DFT results

r2SCAN+rVV10 gives triclinic C18H20CuN2O4 (space group P-1) a mean electron effective mass of 39.00 m_e.
r2SCAN+rVV10 predicts that rhombohedral thallium ruthenium chloride (TlRuCl6) (space group R-3m) has a mean electron effective mass of 7.80 m_e.
DFT (r2SCAN) gives Y2GeO5 (space group Pnma) a mean electron effective mass of 0.50 m_e.
DFT (r2SCAN) predicts that monoclinic rubidium oxide (RbO3) (space group P21) has a mean electron effective mass of 11.00 m_e.
r2SCAN+rVV10 gives triclinic C10H13BrO4S (space group P-1) a mean electron effective mass of 9.00 m_e.
r2SCAN+U predicts that monoclinic calcium iron gallium oxide (Ca3Fe2Ga2O10) (space group Pc) has a mean electron effective mass of 0.93 m_e.
r2SCAN+U predicts that Cr3O8 (space group Pnnm) has a mean electron effective mass of 3.50 m_e.
r2SCAN+U gives apatite-type Ba5Mn3O12F a mean electron effective mass of 15.00 m_e.
r2SCAN+rVV10 predicts that InSbS (space group C2/m) has a mean electron effective mass of 0.21 m_e.
DFT (r2SCAN) predicts that cubic barium protactinium vanadium oxide (Ba2PaVO6) (space group Fm-3m) has a mean electron effective mass of 2.00 m_e.
r2SCAN+rVV10 gives monoclinic C7H14BiNO2S2 (space group P21) a mean electron effective mass of 4.60 m_e.
DFT (r2SCAN) predicts that tetragonal potassium strontium neptunium oxide (K2SrNp2O7) (space group I4/mmm) has a mean electron effective mass of 2.40 m_e.
r2SCAN+U predicts that monoclinic AgW(PO4)2 (space group C2/m) has a mean electron effective mass of 2.40 m_e.
r2SCAN+rVV10 predicts that CdSn2Br6 (space group R-3m) has a mean electron effective mass of 0.39 m_e.
DFT (r2SCAN) gives hexagonal gallium oxide (Ga2O3) (space group P63/mmc) a mean electron effective mass of 0.25 m_e. In the lab, Ga2O3 (β, C2/m) shows an electron mass of 0.28 m_e.
r2SCAN+rVV10 gives monoclinic rubidium potassium sodium bromide (RbK2Na3Br6) (space group C2/m) a mean electron effective mass of 0.36 m_e.